DFT results

According to r2SCAN meta-GGA, the (11-20) surface of In3GaAsSb3 (space group R3m) (4.5 Å film) has a surface energy of 0.38 J/m2. At the GGA-PBEsol level, the (100) surface of IrZn8 (space group I4/mmm) (8.1 Å film) shows a surface energy of 1.07 J/m2. According to r2SCAN meta-GGA, the ScNi2Sb(1 1 0) surface (space group Fm-3m, no. 225) (6.5 Å slab) (remark: doubtful: it includes the strain energy of another functional's geometry) has a surface energy of 1.15 J/m2. According to r2SCAN+SOC, the half-Heusler MgPdSb(1 1 0) surface (15.5 Å slab) (remark: doubtful: it includes the strain energy of another functional's geometry) has a surface energy of 0.95 J/m2. At the optPBE-vdW level, the Ba2CdP2(1 0 0) surface (space group Cmc2_1, no. 36) (6.7 Å slab) (remark: doubtful: it includes the strain energy of another functional's geometry) shows a surface energy of 0.88 J/m2. At the HSE06 hybrid DFT level, the Pt3Bi4Te2(10-10) surface (space group P31m, no. 157) (12.2 Å slab) (remark: doubtful: it includes the strain energy of another functional's geometry) shows a surface energy of 0.61 J/m2. According to EAM (force field), the CoNi(11-20) surface (space group P-6m2, no. 187) (3.7 Å slab) has a surface energy of 2.19 J/m2. According to HSE06 hybrid DFT, the (11-20) surface of YCuSe2 (space group P3m1) (8.1 Å film) has a surface energy of 0.56 J/m2. According to GGA-PBEsol, the Hf2CuGe(0 0 1) surface (space group P2_1/m, no. 11) (14.0 Å slab) has a surface energy of 2.33 J/m2. According to HSEsol, the MgMo2Si2(1 0 0) surface (space group P4/mbm, no. 127) (6.6 Å slab) (remark: doubtful: it includes the strain energy of another functional's geometry) has a surface energy of 2.96 J/m2. According to HSE06 hybrid DFT, the BaPtGa3(1 0 0) surface (space group I4mm, no. 107) (8.9 Å slab) (remark: doubtful: it includes the strain energy of another functional's geometry) has a surface energy of 0.81 J/m2. At the optB88-vdW level, the Mg3Rh2Zn4(0 0 1) surface (space group C2/m, no. 12) (7.7 Å slab) (remark: doubtful: it includes the strain energy of another functional's geometry) shows a surface energy of 1.16 J/m2.